Ru (space group P6₃/mmc), cleavage through a sheet of Co on Ru sites in the (0001) plane, cobalt sheet concentration 7.9/nm², equivalent to 1 in every 2 primitive planar cells, neutral supercell, split at an interlayer distance of 2.13 Å / r2SCAN+rVV10 on r2SCAN geometries (remark: not checked against measurements) / relaxed cleavage energy (sum over both faces) 6.04 J m⁻²
Mo (space group Im-3m), cleavage through a sheet of Ir on Mo sites in the (100) plane, iridium sheet concentration 2.52/nm², equivalent to 1 in every 4 primitive planar cells, neutral supercell, split at an interlayer distance of 1.58 Å / PBEsol on rescaled r2SCAN geometries (remark: not checked against measurements; may be of another magnetic state) / relaxed cleavage energy (sum over both faces) 6.45 J m⁻²
Cu (space group Fm-3m), cleavage through a sheet of Ca on Cu sites in the (100) plane, calcium sheet concentration 3.92/nm², equivalent to 1 in every 4 primitive planar cells, neutral supercell, split at an interlayer distance of 1.79 Å / RPBE on rescaled r2SCAN geometries (remark: not checked against measurements) / relaxed cleavage energy (sum over both faces) 1.242 J m⁻²
Re (space group P6₃/mmc), cleavage on the (10-11) plane, cut between atomic planes 1.75 Å apart, reconstructed in a cell of 5.24 × 5.51 Å at 105° / PBEsol on rescaled r2SCAN geometries (remark: not checked against measurements; in r2SCAN the structure is unstable, or nearly so, even before it's strained) / relaxed work of separation W_sep for the lowest-energy structure found with r2SCAN (both surfaces combined) 7.34 J m⁻²
Rh (space group Fm-3m), cleavage through a sheet of Fe on Rh sites in the (111) plane, 4.0 Fe per nm² or 1 per 4 primitive cells of the plane, neutral cell, cut between atomic planes 2.19 Å apart / DFT-r2SCAN (remark: not checked against measurements; r2SCAN probably overstates the clean faces' magnetism) / relaxed cleavage energy (sum over both faces) 4.54 J m⁻²
BN (space group F-43m), cleavage on the (100) plane, stepped fracture surface, lateral cell size 5.11 Å by 5.11 Å / HSE06 on r2SCAN geometries (remark: not checked against measurements; may depend on the slab's thickness) / relaxed work of separation W_sep for the lowest-energy structure found with r2SCAN (both surfaces combined) 9.95 J m⁻²